perovskite potassium copper fluoride [I4/mcm] was studied in r2SCAN+rVV10 (remark: the highest polar mode's), where its TO phonon at Γ equals 500 cm⁻¹.

Within GGA-PBEsol, CdCl2 [R-3m] (remark: the highest polar mode's) is found to have a TO phonon at Γ of 209 cm⁻¹.

Within AM05, rock-salt lead telluride is found to have a TO phonon at Γ of 35.7 cm⁻¹. Experimentally, it has a zone-centre TO phonon of 31 cm⁻¹ (NaCl structure).

Within PET-OMAD, harmonic, on a structure that the potential relaxed and DFT didn't, rock-salt KBr [Fm-3m] is found to have a TO phonon at Γ of 110 cm⁻¹. Experiment gives it a zone-centre TO phonon of 113 cm⁻¹ (rock-salt, single crystal, from assignment of second-order Raman spectra).

perovskite potassium magnesium fluoride [Pm-3m] was studied in HSE (remark: the highest polar mode's), where its TO phonon at Γ equals 443 cm⁻¹.

copper cobalt tin sulfide (Cu2CoSnS4) [I-42m] was studied in r2SCAN+D3 (remark: the highest polar mode's), where its TO phonon at Γ equals 352 cm⁻¹.

Within vdW-DF2, marshite (copper(I) iodide) is found to have a TO phonon at Γ of 93.1 cm⁻¹. When it is measured, the zone-centre TO phonon is 16.5 meV.

fluorite-type SrCl2 [Fm-3m] was studied in SCAN, where its TO phonon at Γ equals 151 cm⁻¹. As measured, it has a zone-centre TO phonon of 138 cm⁻¹ (single crystal, 300 K, from classical oscillator fit to measured reflectivity, far-infrared reflectivity).